Ca3 Mg2 Sb2 Te2 (R-3m, #166) | DFT (r2SCAN) | crystallographic density D_x: 4.06 g/cm³ | formation energy with respect to competing phases: 4 meV/atom | cohesion energy: 3.49 eV per atom
Li3LaSb2 (P-3m1) | DFT (r2SCAN) | crystallographic density D_x: 4.80 g/cm³ | cohesion energy: 3.33 eV per atom
praseodymium iron phosphide (PrFe2P2) (I4/mmm, #139) | DFT (r2SCAN) | crystallographic density D_x: 6.34 g/cm³ | formation energy with respect to competing phases: 28 meV/atom | electronic DOS g(E_F): 0.37 per eV per atom
F10 S9 Sm8 Sr2 (I-4m2, #119) | DFT (r2SCAN) | crystallographic density D_x: 5.85 g/cm³ | formation energy with respect to competing phases: 62 meV/atom
cesium nickel tin selenide (CsNi5SnSe2) (P4/mmm, #123) | DFT (PBE) | crystallographic density D_x: 7.11 g/cm³ | formation energy with respect to competing phases: -5 meV/atom | cohesion energy: 4.07 eV per atom | electronic DOS g(E_F): 0.67 per eV per atom
radium barium hydride (RaBaH4) (Pmc21, #26) | DFT (r2SCAN) | crystallographic density D_x: 5.20 g/cm³ | formation energy with respect to competing phases: 2 meV/atom | cohesion energy: 2.72 eV per atom
potassium palladium fluoride (K2PdF6) (P-3m1, #164) | r2SCAN+rVV10 | crystallographic density D_x: 3.94 g/cm³ | formation energy with respect to competing phases: -121 meV/atom | cohesion energy: 3.66 eV per atom
LaSn2 intermetallic (Imma, #74), non-spin-polarized | r2SCAN+rVV10 | crystallographic density D_x: 7.14 g/cm³ | cohesion energy: 4.37 eV per atom | electronic DOS g(E_F): 0.47 per eV per atom
rubidium calcium arsenide (RbCaAs) (P4/nmm, #129) | DFT (r2SCAN) | crystallographic density D_x: 3.17 g/cm³ | formation energy with respect to competing phases: -99 meV/atom | cohesion energy: 2.94 eV per atom
CsPt2 intermetallic (Cmmm, #65) | DFT (PBE) | crystallographic density D_x: 9.32 g/cm³ | formation energy with respect to competing phases: 126 meV/atom | cohesion energy: 3.83 eV per atom | electronic DOS g(E_F): 1.31 per eV per atom
Ba1 Ge1 H1 In1 (P3m1, #156) | r2SCAN+rVV10 | crystallographic density D_x: 5.76 g/cm³ | formation energy with respect to competing phases: -34 meV/atom | cohesion energy: 3.41 eV per atom
B6 Cd4 O12 Te1 (I-43m, #217) | DFT (r2SCAN) | crystallographic density D_x: 5.29 g/cm³ | formation energy with respect to competing phases: 61 meV/atom | cohesion energy: 5.43 eV per atom
pyrite FeS2 (Pa-3) | r2SCAN+rVV10 | crystallographic density D_x: 5.10 g/cm³ | formation energy with respect to competing phases: 7 meV/atom | cohesion energy: 4.26 eV per atom [experimental value: density = 5 g/cm³ (pyrite, specific gravity), cohesive energy = 1152.1 kJ/mol (standard enthalpy of atomisation at 298 K)]
strontium palladium arsenide (SrPd2As2) (I4/mmm, #139) | DFT (r2SCAN) | crystallographic density D_x: 7.53 g/cm³ | formation energy with respect to competing phases: -1 meV/atom | cohesion energy: 3.98 eV per atom | electronic DOS g(E_F): 0.38 per eV per atom
Au2Hg2Pb intermetallic (I4/mmm, #139) | DFT (r2SCAN) | crystallographic density D_x: 14.36 g/cm³ | formation energy with respect to competing phases: 84 meV/atom | cohesion energy: 2.09 eV per atom | electronic DOS g(E_F): 0.25 per eV per atom
CsPbOF (P4/nmm) | r2SCAN+rVV10 | crystallographic density D_x: 5.57 g/cm³ | formation energy with respect to competing phases: 83 meV/atom | cohesion energy: 3.92 eV per atom